- hexagonal Cd3Y3AgCuZn in P-6: DFT-PBEsol energy of formation -0.37 eV/atom
- tetragonal Mg4Ag4Bi3Sb in I4mm: DFT-HSE06 energy of formation -0.20 eV/atom